Computed values

CdO, (110) film, about 14 Å thick, with Mg for the outermost Cd; DFT-LDA; mean NN distance: 2.071 Å; thickness t measured between outermost atomic centres: 11.85 Å; nearest-neighbor distance between a substituted site and the rest of the film: 1.908 Å